Computed values

r²SCAN+rVV10//rev-vdW-DF2 gives the conversion of surface-bound HCHO to surface-bound HCO and one H adatom on Ir(111) with acac preadsorbed at an areal density of 3.1 nm⁻² (1.61 nm² cell, acac: acetylacetonate) (remark: not checked against measurements; the layer rearranges into a higher form than its reference, and a lower one may exist; the layer rearranges into a lower form than its reference; the layer has a lower arrangement that the search missed; the search may have missed a lower arrangement of the layer) a ΔE_r (each adsorbed species calculated separately) of -0.49 eV.

r²SCAN+rVV10 gives O3/a-Ta2O5 with 4.7 surface OH groups per nm² (coverage 0.79 per nm², intact) (remark: the gap nearly closes, so it's sensitive to the cell and method; one small patch, and a learned potential made the glass; the surface is metastable, as it has a lower form) a surface deformation energy of 0.03 eV, an adsorbate deformation energy of 0.01 eV, an interaction energy of the deformed adsorbate and surface of -0.52 eV, an E_c^nl contribution to E_ads of -0.17 eV, an adsorption-induced change in zero-point energy of 0.04 eV and a maximum harmonic frequency of the adsorbate of 1176 cm⁻¹.

r²SCAN+rVV10 predicts that the band of the bend of OH bonded to Si (mixed with the Si-O stretch of OH bonded to Si; the 2nd highest in wavenumber of 3 such; one mode per cell) at the reacting site before the step Zr-O-H* + HfCl4 → Zr-O-HfCl3* + HCl (earlier: ZrCl4 binds at O-H and loses Cl as HCl, then H2O replaces the grafted group's Cl with OH, releasing HCl (three times)) on hydroxylated α-cristobalite SiO2(101) (single silanols, 4.9 OH/nm²) (1.6 nm² cell) (remark: such values missed their lab check in r2SCAN+rVV10) has a harmonic frequency ω of 989 cm⁻¹.

PBEsol on HSE06 geometries predicts that Ru on Ti's site in rutile TiO2 (P42/mnm) (charge +3, spin 1/2, about Cs symmetry, nucleus: O with 3 Ti at 1.93 to 2.03 Å, 3.56 Å from the atom with the most spin, mean of 2 alike) has an isotropic part of the ¹⁷O hyperfine tensor of -1.02 MHz, an A_dip(¹⁷O) (A∥ = A_iso + 2A_dip) of -2.35 MHz, an e²qQ/h for ¹⁷O of -1.16 MHz and a Voronoi spin population of the atom of 0.014 electrons.

r²SCAN ΔSCF on r²SCAN+rVV10 geometries predicts that a C atom (in a molecule with no bond to the surface; bonded to 2 O and C) of intact adsorbed CF3COOH on Si(100)-(2×1), with one OH and one H on each dimer, and every OH on the same side of the row (coverage 0.85 per nm²) (remark: not checked against measurements; the surface is metastable, as it has a lower form; at best metastable, as a reacted form is lower; less sure, as electrons probably drifted into a level that the hole pulls down; a charge-transfer final state, so the main line may lie higher) has a BE(C 1s) − BE(C 1s, C bonded to 2 O and C in CF3COOH gas) of -3.32 eV and a C 1s final-state shift vs. C with 2 O and one C as nearest neighbors in CF3COOH vapor of -3.10 eV.

LAK on r²SCAN geometries gives an H atom (neighbours Zn at 1.60 Å (which has 3 O), Zn at 1.82 Å (4 O); nearest O at 2.43 and 2.67 Å) at interstitial H (charge -1; as H on metal; nearest metals Zn at 1.6 Å, Zn at 1.8 Å, Ga at 2.9 Å, Zn at 3.2 Å and Zn at 3.3 Å) in amorphous oxide of Ga and Zn in the atomic ratio 1:1 (remark: such values missed their lab check, which had only other elements; a learned potential made the glass; usually not the lowest form at this charge) a NQCC C_Q for ²H of 0.050 MHz and an EFG tensor asymmetry of 0.69.

harmonic transition-state theory on r²SCAN+rVV10//rev-vdW-DF2 predicts that HCHO(ads) → CH2(ads) + O(ads) on Me-amd-precovered (2.5 nm⁻²) Rh(111) (1.57 nm² cell, Me-amd: N,N'-dimethylacetamidinate) (remark: the same calculation in rev-vdW-DF2 missed its lab check on clean surfaces' barriers; any barrier to entering the layer is left out; the slab's lower magnetic state isn't used) has a common logarithm of the reaction probability per surface collision from the gas phase at 300 °C, layer blocking not included of -1.7.

r2SCAN meta-GGA gives one impact of a neutral 25 eV He atom on clean (100)-oriented tungsten surface (incident along the normal, on a line that passes 1.81 Å from W at the top and 1.89 Å from W at the top, slab at 0 K, at the moment of the greatest force on the projectile) (remark: not checked against measurements; one trajectory, not a mean) a P.E. w.r.t. the resting slab and a non-interacting projectile of 23.57 eV.

DFT-LDA predicts that wurtzite GaN co-doped with Sr (25% of cation sites) and Ti (25% of cation sites) (stress-free, one quasi-random Ga24Sr12Ti12N48 cell, single domain) (remark: not checked against measurements) has a stiffness tensor element c11 of 213 GPa, a stiffness tensor element c12 of 122 GPa, a stiffness tensor element c13 of 102 GPa, a stiffness tensor element c33 of 197 GPa and a stiffness tensor element c44 of 57 GPa.

r²SCAN+rVV10 predicts that the band of the antisymmetric Mo-O stretch of O bonded to two Al and Mo (mixed with the skeletal bend at Al bonded to six O; one mode per cell) at the reacting site before the step O-H* + (O)2MoF4* → (O)3MoF3* + HF (earlier: MoF6 binds at O-H and loses F as HF, then the grafted group loses F as HF to another O-H) on hydroxylated (0001) surface of α-Al2O3 at a bridging OH coverage of 15.3 nm⁻² (1.4 nm² cell) (remark: less sure, as it couples to atoms that were held) has a contrib. of named motion to band of 38 %.

DD-PBE0 on HSE06 geometries gives the N_Ge–Al_Ge center in diamond-cubic germanium (at the measured lattice, charge -1, spin 1/2, about Cs symmetry, nucleus: N with 1 Al at 1.90 Å and 2 Ge at 1.94 to 1.95 Å, part of the defect, 2.87 Å from the atom with the most spin) (remark: this charge is never the stable one; the sign means little, as η is near 1) a C_Q(¹⁴N) of -2.43 MHz.

r²SCAN on HSE06 geometries predicts that the O_N–Ge_Al center in w-aluminium nitride (charge -1, spin 1/2, about C1 symmetry, nucleus: Ge with 2 N at 1.98 to 2.02 Å, part of the defect and with the most spin) (remark: this charge is never the stable one) has a C_Q(⁷³Ge) of -46.8 MHz and a Voronoi spin population of the atom of 0.332 electrons.